DFT-PBEsol predicts that orthorhombic B₆NP₅ (Pmm2) (biaxially strained by -1.5% in the (001) plane) has a hole effective mass (harmonic mean over directions) of 0.350 m0, a median photon energy of the optical transitions of 6.189 eV, a strain energy per atom of 6.460 meV per atom and a mean in-plane normal stress in the tension-positive convention of -6.546 GPa. PET-OMat-S (machine-learned potential) gives tetragonal TaPd₅Si (tantalum palladium silicide) (P4/mmm) a lowest zone-centre optic mode frequency (negative when imaginary) of 103.2 cm-1. hybrid DFT (HSE06) predicts that trigonal In₃GaN₃Sb (P3m1) (uniaxial strain ∥ [0001]: +1%) has a computed bandgap energy of 0.0 eV. HSE06+BSE predicts that hexagonal BaMnCO₃F₂ (P6₃/m) (ferromagnetic order) has a binding energy of the first direct exciton of 1.768 eV and an index of refraction n at a wavelength of 589 nm accounting for electron-hole attraction of 1.666. HISS+SOC predicts that rhombohedral InBiSe₂ (indium bismuth selenide) (R3m) (R3m-ordered, unlike-pair fraction 55%) (remark: doubtful: it includes the strain energy of another functional's geometry) has a configurational energy relative to the ordered R3m structure containing 40% unlike pairs of 11.62 meV per atom. DFT (r2SCAN) gives rhombohedral ordered AlP₀.₂As₀.₈ (R3̄m) (+3.6% uniaxial deformation along [0001], cell otherwise fixed) a density of states within about 0.2 eV of the Fermi energy of 0.319 states/eV per atom, a strain energy per atom of 10.84 meV per atom and a σ (uniaxial, tension positive) of 5.466 GPa. N12 gives orthorhombic Ag₂ScAsSe₄ (Imma) an atomic volume of 21 Å3/atom. evGW@r2SCAN predicts that orthorhombic Cu₂SiS₂Te (Imm2) (at the lattice parameters of Cu₂GeS₂Te) has a computed Eg^dir of 1.509 eV.